DFT results

| Formula | Symmetry | Case | Theory | Result |
|---|---|---|---|---|
| Pb5Sn2Se7 | C2/m, No. 12 | - | MACE-MPA-0 (machine-learned potential) | average volume per atom 29.5 Å³ per atom |
| Zr2Nb2C3 | C2/m, No. 12 | - | MS-PBEl | density of states within about 0.2 eV of the Fermi energy 0.303 states/eV per atom |
| SiN2 | Pa-3 | (001) surface, 4.4 Å film | HSEsol | theoretical minimum vertical band gap 4.400 eV |
| Ba2NiGe | R3m | (11-20) surface, 6.4 Å film | r2SCAN | density of states within about 0.2 eV of the Fermi energy 1.122 states/eV per atom |